Computed values

compound	space group	method	bulk modulus B_0 [GPa]
CaAu2ZnGa	#119	r2SCAN	80
MnSiB	#11	r2SCAN	211
Y4PTe3	#65	r²SCAN+rVV10	70
Ho2InGe2	#127	r2SCAN	75
PtSi2	#225	r2SCAN	169
CrMn2Ru	#225	r2SCAN	144
As2OS2	#2	r²SCAN+rVV10	20
CaGa2Te4	Cccm	r²SCAN+rVV10	31
BaNbRuAs2	#119	r2SCAN	84
CrPO4	Pnma	r²SCAN+U	131
LaTeCl	P4/nmm	r²SCAN+rVV10	62
C6H16BrN	P21	r²SCAN+rVV10	11
SrTeO3	#5	r2SCAN	37
AgAlSeS	#9	r2SCAN	63
GeNb3O6	#193	r2SCAN	127
Sc2(SeO3)2(SeO4)	#14	r2SCAN	52
La3Cu4Al4	#217	r2SCAN	76
C10H8CoN8O2	#2	r²SCAN+rVV10	22
LaMgPd2Zn2	P-3m1	r2SCAN	86
Cu2GeTe2Se	#44	r²SCAN+rVV10	62
Zr4TiZn5	P4/mmm	r2SCAN	114
SnHPO4	#14	r²SCAN+rVV10	33
Sc3NiAl3Si2	#189	r2SCAN	114
Y4N2Te2S	C2/m	r2SCAN	68